Calculated properties

Si(100)-(2×1), with one Cl on each dimer atom, etch step (*Ge)SiCl3 + *Ge-Cl → *Ge-*Ge + SiCl4(g) (SiCl4 leaving, with a neighbour's Cl; once the site has reacted with 2 Cl2; Ge in place of three of the site's Si neighbours), 1.18 nm² cell by r²SCAN+rVV10 (remark: this method missed its lab check on barriers; includes the strain of a crowded layer; other bonds change too) -> reverse barrier (from the adsorbed products) 1.62 eV
α-cristobalite SiO2(101) surface with a single-silanol density of 4.9 nm⁻², reaction O-Zr(C5H5)(NMe2)2* + H → O-Zr(C5H5)(NMe2)* + HNMe2 (ligand's removal by a hydrogen atom; following O-H* + ZrCp(NMe2)3 → O-Zr(C5H5)(NMe2)2* + HNMe2; the grafted Zr is bonded to one O of the surface), 1.63 nm² simulation cell by rev-vdW-DF2//r²SCAN+rVV10 (remark: not checked against measurements; other bonds change too) -> reverse barrier (from the adsorbed products) 1.36 eV, overall barrier (largest rise from any state to a later one, desorption included) 1.10 eV
Si0.5Ge0.5(100)-(2×1), with one H on each dimer atom, etch step (*Si)Ge(OH)3 + H2O(g) → *SiH + Ge(OH)4(g) (H2O breaking the last Ge-Si back bond; once the site has reacted with 2 H2O), at the Ge that starts bonded to O at 1.78, O at 1.79, O at 1.80 and Si at 2.39 Å, whose 2.39 Å bond breaks, 1.22 nm² cell by r²SCAN+rVV10 (remark: this method missed its lab check on barriers; a higher saddle may lie on the way; may include the relief of strain in an etched pit; one random arrangement of the alloy; the saddle covers only part of the step) -> reverse barrier (from the adsorbed products) 1.81 eV